DFT results

Cr/Ir(100) (single adatom)
functional: r2SCAN+rVV10
remark: functionals disagree on its spin
distance to the nearest Ir atom (at the easiest hop's saddle): 2.47 Å
height above the clean surface's outermost atom (at the easiest hop's saddle): 2.05 Å
Bader charge (at the easiest hop's saddle): 0.80 e
magnitude of its Hirshfeld spin moment (at the easiest hop's saddle): 4.10 μB